DFT results

* L21 SnMnNi2 (110): PET-MAD, on structures that it relaxed and DFT didn't (remark: on (110), next to Mn and Ni) energy of H2's fragments side by side by a learned potential, which relaxed the structures -1.67 eV